Calculated properties

When the reaction Ga-O + H2 → Ga-H + H-O of one molecule with one Ga-O bond in a-Ga2O3 (adsorbate-free starting structure, one typical 1.92 Å bond, first shell of the target Ga: 5 O, of the leaving O: 3 Ga at 113° and 115° to the bond) is calculated with r2SCAN+rVV10 (remark: a learned potential made the glass), the Bader atomic charge Q of the attacked gallium centre is 1.98 e and the Bader charge of the leaving oxygen is -1.30 e.
We ran r2SCAN+rVV10 on the reaction Ga-O + HBr → Ga-Br + H-O of one molecule with one Ga-O bond in amorphous InGaZnO4 (at one 1.89 Å bond picked as typical, with the attacked Ga bonded to 5 O, and the leaving O to 2 Ga, 1 Zn and 1 In at angles of 97°, 99° and 136° to the bond, in the product) (remark: a learned potential made the glass; other bonds change too; the molecule falls apart with no barrier; the attacked bond doesn't fully break) and found that its Bader atomic charge Q of the attacked gallium centre is 1.93 e, its Bader charge of the leaving oxygen is -1.32 e, its Bader effective charge of the Br atom originating from the molecule is -0.59 e and its q_Bader(transferred H) is 0.62 e.